Calculated properties

According to DFT (PBEsol), intermetallic Mg3Pd4Bi (R-3m, rhombohedral) (wavelength: 633, thickness: 10) has a minimum ħω_p over polarizations of 4.40 eV, an ωp,mid/ωp,max (principal values) of 1, a reflectance at 633 nm of 60 %, a plasmonic quality factor −ε1/ε2 at 633 nm of 0.59, a color coordinate L* of 78 and a CIELAB red–green component of 4.
According to DFT (r2SCAN), DyIr2Si2 (P4/nmm) (wavelength: 633, thickness: 10) has a minimum ħω_p over polarizations of 2.36 eV, an ωp,mid/ωp,max (principal values) of 1, a reflectance at 633 nm of 53 %, a plasmonic quality factor −ε1/ε2 at 633 nm of 0.06, a color coordinate L* of 76 and a CIELAB red–green component of 1.
According to DFT (r2SCAN), Cl2HSc2 (P-3m1, trigonal) has a minimum ħω_p over polarizations of 0.78 eV, an ωp,mid/ωp,max (principal values) of 1, a solar absorption efficiency of a flat surface of 67 %, a visible light transmittance of a film 10 nm thick of 58 %, a plasmonic quality factor −ε1/ε2 at 633 nm of 0.00 and a reflectance at 633 nm of 38 %.
At the r²SCAN+rVV10 level, β-NNb2 (wavelength: 747, thickness: 10) shows a minimum ħω_p over polarizations of 3.58 eV, an ωp,mid/ωp,max (principal values) of 0.79, a reflectance at 747 nm of 58 %, a plasmonic quality factor −ε1/ε2 at 747 nm of 0.00, a color coordinate L* of 79 and a CIELAB red–green component of 1.
At the DFT (r2SCAN) level, spinel LiO4Ti2 (Fd-3m, cubic) shows a minimum ħω_p over polarizations of 2.20 eV, an ωp,mid/ωp,max (principal values) of 1, a solar absorption efficiency of a flat surface of 76 %, a visible light transmittance of a film 10 nm thick of 98 %, a plasmonic quality factor −ε1/ε2 at 633 nm of 0.00 and a reflectance at 633 nm of 3 %.
At the DFT (r2SCAN) level, Ba6Sb3O2 (I4/mmm) shows a minimum ħω_p over polarizations of 0.25 eV, an ωp,mid/ωp,max (principal values) of 1, a solar absorption efficiency of a flat surface of 76 %, a visible light transmittance of a film 10 nm thick of 69 %, a plasmonic quality factor −ε1/ε2 at 633 nm of 0.00 and a reflectance at 633 nm of 21 %.
At the DFT (r2SCAN) level, the magnesium tantalum nitride MgTaN2 (I41/amd, tetragonal) shows a minimum ħω_p over polarizations of 2.89 eV, an ωp,mid/ωp,max (principal values) of 1, a solar absorption efficiency of a flat surface of 43 %, a visible light transmittance of a film 10 nm thick of 70 %, a plasmonic quality factor −ε1/ε2 at 633 nm of 0.00 and a reflectance at 633 nm of 67 %.
According to DFT (PBEsol), intermetallic Sr5Hg2 (C2/c, monoclinic) (wavelength: 555, thickness: 200) has a minimum ħω_p over polarizations of 1.58 eV, an ωp,mid/ωp,max (principal values) of 0.92, a width of the transparency window above the lowest plasmon of 0.00 eV, a reflectance at 555 nm of 63 %, a plasmonic quality factor −ε1/ε2 at 555 nm of 1.01 and a color coordinate L* of 83.
At the DFT (r2SCAN) level, intermetallic Nd2RhAg (P21/m, monoclinic) (wavelength: 300, thickness: 10) shows a minimum ħω_p over polarizations of 3.40 eV, an ωp,mid/ωp,max (principal values) of 0.91, a reflectance at 300 nm of 50 %, a plasmonic quality factor −ε1/ε2 at 300 nm of 0.462, a color coordinate L* of 78 and a CIELAB red–green component of -1.
At the DFT (r2SCAN) level, intermetallic CrAl6 (Cmcm, orthorhombic) (wavelength: 633, thickness: 10) shows a minimum ħω_p over polarizations of 1.93 eV, an ωp,mid/ωp,max (principal values) of 0.80, a reflectance at 633 nm of 60 %, a plasmonic quality factor −ε1/ε2 at 633 nm of 0.00, a color coordinate L* of 83 and a CIELAB red–green component of -1.
At the r²SCAN+rVV10 level, InSb2Te4 (R-3m) (wavelength: 350, thickness: 10) shows a minimum ħω_p over polarizations of 2.83 eV, an ωp,mid/ωp,max (principal values) of 1, a reflectance at 350 nm of 74 %, a plasmonic quality factor −ε1/ε2 at 350 nm of 1.44, a color coordinate L* of 83 and a CIELAB red–green component of 0.00.
At the r²SCAN+rVV10 level, Ba4I3S (R-3m, rhombohedral) shows a minimum ħω_p over polarizations of 2.75 eV, an ωp,mid/ωp,max (principal values) of 1, a solar absorption efficiency of a flat surface of 46 %, a visible light transmittance of a film 10 nm thick of 88 %, a plasmonic quality factor −ε1/ε2 at 1550 nm of 3.17 and a reflectance at 1550 nm of 89 %.
According to DFT (r2SCAN), the lithium strontium niobium oxide Li2Sr3Nb4O13 (I4/mmm, tetragonal) has a minimum ħω_p over polarizations of 0.08 eV, an ωp,mid/ωp,max (principal values) of 1, a solar absorption efficiency of a flat surface of 57 %, a visible light transmittance of a film 10 nm thick of 99 %, a plasmonic quality factor −ε1/ε2 at 633 nm of 0.00 and a reflectance at 633 nm of 1 %.
At the DFT (PBEsol) level, the zirconium molybdenum nitride ZrMoN (P4/nmm, tetragonal) (wavelength: 555, thickness: 200) shows a minimum ħω_p over polarizations of 5.12 eV, an ωp,mid/ωp,max (principal values) of 1, a reflectance at 555 nm of 42 %, a plasmonic quality factor −ε1/ε2 at 555 nm of 0.00, a color coordinate L* of 72.4 and a CIELAB red–green component of 1.
According to DFT (r2SCAN), Mg2Sn9O13 (C2/m) has a minimum ħω_p over polarizations of 0.09 eV, an ωp,mid/ωp,max (principal values) of 0.05, a solar absorption efficiency of a flat surface of 66 %, a visible light transmittance of a film 10 nm thick of 84 %, a plasmonic quality factor −ε1/ε2 at 633 nm of 0.00 and a reflectance at 633 nm of 36 %.
According to DFT (r2SCAN), the gallium sulfide Ga11S16 (P-4m2, tetragonal) has a minimum ħω_p over polarizations of 2.19 eV, an ωp,mid/ωp,max (principal values) of 1, a solar absorption efficiency of a flat surface of 76 %, a visible light transmittance of a film 10 nm thick of 84 %, a plasmonic quality factor −ε1/ε2 at 633 nm of 0.00 and a reflectance at 633 nm of 20 %.
At the DFT (r2SCAN) level, the niobium indium boride Nb2InB (P63/mmc, hexagonal) (wavelength: 633, thickness: 10) shows a minimum ħω_p over polarizations of 2.97 eV, an ωp,mid/ωp,max (principal values) of 1, a reflectance at 633 nm of 46 %, a plasmonic quality factor −ε1/ε2 at 633 nm of 0.00, a color coordinate L* of 73 and a CIELAB red–green component of 2.
At the r²SCAN+U level, the lithium nickel oxide LiNi4O5 (I4/m, tetragonal) (wavelength: 633, thickness: 10) shows a minimum ħω_p over polarizations of 0.33 eV, an ωp,mid/ωp,max (principal values) of 1, a width of the transparency window above the lowest plasmon of 1.70 eV, a reflectance at 633 nm of 33 %, a plasmonic quality factor −ε1/ε2 at 633 nm of 0.00 and a color coordinate L* of 45.
At the DFT (PBEsol) level, Sr2NiSi (R3m) (wavelength: 555, thickness: 200) shows a minimum ħω_p over polarizations of 0.79 eV, an ωp,mid/ωp,max (principal values) of 1, a reflectance at 555 nm of 50 %, a plasmonic quality factor −ε1/ε2 at 555 nm of 0.50, a color coordinate L* of 75.8 and a CIELAB red–green component of 0.00.
At the DFT (PBEsol) level, V6SiC3 (P21/m) (wavelength: 633, thickness: 10) shows a minimum ħω_p over polarizations of 2.18 eV, an ωp,mid/ωp,max (principal values) of 0.86, a reflectance at 633 nm of 57 %, a plasmonic quality factor −ε1/ε2 at 633 nm of 0.03, a color coordinate L* of 79 and a CIELAB red–green component of 0.00.
At the DFT (PBEsol) level, PrPd2O4 (I41/a) (wavelength: 633, thickness: 10) shows a minimum ħω_p over polarizations of 0.63 eV, an ωp,mid/ωp,max (principal values) of 1, a reflectance at 633 nm of 21 %, a plasmonic quality factor −ε1/ε2 at 633 nm of 0.00, a color coordinate L* of 58 and a CIELAB red–green component of -2.
According to DFT (PBEsol), the calcium yttrium selenide Ca2YSe3 (P-3m1, trigonal) (wavelength: 633, thickness: 10) has a minimum ħω_p over polarizations of 1.73 eV, an ωp,mid/ωp,max (principal values) of 1, a width of the transparency window above the lowest plasmon of 1.19 eV, a reflectance at 633 nm of 7 %, a plasmonic quality factor −ε1/ε2 at 633 nm of 0.00 and a color coordinate L* of 41.
According to DFT (PBEsol), intermetallic Sc5MgIn3 (P63/mcm, hexagonal) (wavelength: 633, thickness: 10) has a minimum ħω_p over polarizations of 1.63 eV, an ωp,mid/ωp,max (principal values) of 0.57, a reflectance at 633 nm of 48 %, a plasmonic quality factor −ε1/ε2 at 633 nm of 0.00, a color coordinate L* of 74 and a CIELAB red–green component of 0.00.
At the DFT (PBEsol) level, the yttrium indium oxide Y6In2O (Fm-3m, cubic) (wavelength: 555, thickness: 200) shows a minimum ħω_p over polarizations of 2.98 eV, an ωp,mid/ωp,max (principal values) of 1, a reflectance at 555 nm of 56 %, a plasmonic quality factor −ε1/ε2 at 555 nm of 0.44, a color coordinate L* of 79.8 and a CIELAB red–green component of 1.